Formula & Symmetry & Case & Theory & Result \\
\hline
AuCsSe3 & C2/c & shear strain of +1.2% between the [001] and [010] directions & DFT (PBEsol) & strain energy per atom 0.061 meV atom⁻¹; shear stress 0.054 GPa \\
Se2Te & C2 & uniaxially strained by -1% along [010] & r²SCAN+D3(BJ) & strain energy per atom 0.141 meV atom⁻¹; uniaxial tensile stress (negative in compression) -0.157 GPa \\
AlGaP2 & P-4m2 & under biaxial strain of -2.4% in the (110) plane & GFN1-xTB (tight binding) & strain energy per atom 8.557 meV atom⁻¹; half-trace of the in-plane stress tensor (compression negative) -2.671 GPa \\
RuPSe & P21/c & +2.25% biaxial strain in the (001) plane & BLYP & strain energy per atom 16.60 meV atom⁻¹; half-trace of the in-plane stress tensor (compression negative) 6.191 GPa \\